{"formula": "amorphous InGaZnO₄", "case": "O atom (neighbours Ga at 1.94 Å (which has 4 O), Zn at 1.98 Å (5 O), In at 2.16 Å (6 O), In at 2.17 Å (6 O); 2.43 Å from the defect) at interstitial H (charge -1; as H on metal; nearest metals Ga at 1.6 Å, Zn at 1.8 Å, Ga at 2.9 Å, In at 3.0 Å and Ga at 3.2 Å)", "xc": "DFT (r2SCAN)", "remark": "such values missed their lab check; a learned potential made the glass; usually not the lowest form at this charge", "nuclear quadrupole coupling constant C_Q of ¹⁷O [MHz]": 2.42, "η (EFG)": 0.68}